| crystal | space group | system | theory | remark | formation energy [eV per atom] |
|---|---|---|---|---|---|
| Pt1 Rh1 Sc1 Sn1 | I-4m2 | - | BEEF-vdW | - | -0.86 |
| Mg2LaBiO6 | R3 | - | DFT-PBEsol | - | -2.34 |
| Pb5 Se1 Sn1 Te5 | Cm | - | MS-B86bl | doubtful: it includes the strain energy of another functional's geometry | -0.37 |
| SnSi5Ge6 | C222 | - | LAK | doubtful: it includes the strain energy of another functional's geometry | 0.07 |
| Y2In2SeS5 | Cm | - | rev-vdW-DF2 | - | -1.37 |
| F6 Na1 U1 | R-3 | - | DFT-PBEsol | - | -3.30 |
| ordered ZnP0.5As1.5 | Cmc2_1 | - | DFT-PBEsol | - | -0.04 |
| stibivanite (Sb2VO5) | C2/c | FM spin arrangement | DFT-HSE06 | doubtful: it includes the strain energy of another functional's geometry | -1.83 |
| S4 Te2 Ti3 | C2/m | - | optB88-vdW | - | -1.30 |
| C7H4F2Se | P2_1/m | - | rVV10 | - | -0.21 |
| As1 Ga1 Na1 | C2/m | - | DFT-PBEsol | - | -0.35 |
| Ti4AuIn3 | P4/mmm | - | optB88-vdW | doubtful: it includes the strain energy of another functional's geometry | -0.21 |
| Fe2 Mo1 Ni5 | I4/mmm | - | SCAN+rVV10 | doubtful: it includes the strain energy of another functional's geometry | 0.05 |
| Fe1 Na2 O6 Ru1 | R-3 | - | DFT-r2SCAN | doubtful: it includes the strain energy of another functional's geometry | -1.33 |
| As1 Br1 Se1 | P3m1 | - | vdW-DF3-opt2 | - | -0.41 |
| Br4 Cl2 Ru1 Tl2 | C2/m | - | SevenNet-l3i5 (machine-learned potential) | - | -0.72 |
| Al1 Cu1 Hg2 Te4 | Pmn2_1 | - | DFT-PBEsol | - | -0.22 |
| As1 Ba4 Hg2 P3 | P1 | P1-ordered, unlike-pair fraction 44% | DFT-HSE06 | - | -0.96 |
| Al1 Hf1 Ti1 | P6_3/mmc | - | MACE-MPA-0 (machine-learned potential) | - | -0.23 |
| Ag1 Ni2 S4 V1 | P-42m | - | PET-OMat-S (machine-learned potential) | - | -0.57 |
| Hf1 O6 Pb2 Sn1 | P4/mmm | - | RPA@r2SCAN | - | -2.17 |
| LaInGeN2O2 | P3m1 | - | MS-PBEl | - | -0.89 |
| La3 Lu1 Pt4 Sn2 | Amm2 | - | PET-OMat-S (machine-learned potential) | - | -1.11 |
| N1 Nb1 V1 | P4/nmm | - | MACE-MPA-0 (machine-learned potential) | - | -0.82 |
| As3 Li1 O8 | C2/m | - | mBEEF | doubtful: it relaxed to a cell whose proportions differ from the given one's by over 8% | -1.47 |
| Ca3 Hf1 O7 Ti1 | I4mm | - | WC | doubtful: it includes the strain energy of another functional's geometry | -3.33 |
| AlB3N3P | Amm2 | - | AM05 | doubtful: it includes the strain energy of another functional's geometry | -0.36 |
| CoPdO3 | R3 | R3 order with 62% unlike pairs | DFT (LDA) | doubtful: it includes the strain energy of another functional's geometry | -1.01 |
| Cu4 Mg3 Sn1 | I4/mmm | - | PBEsol+D3(BJ) | doubtful: it includes the strain energy of another functional's geometry | -0.10 |
| Cd1 O4 Pb2 Zn1 | Imm2 | - | rev-vdW-DF2 | - | -1.09 |
| La3GeN2 | I4/mmm | - | PET-OMat-S (machine-learned potential) | - | -1.06 |
| Cd5 S3 Se3 Zn1 | P3m1 | - | DFT-r2SCAN | - | -0.76 |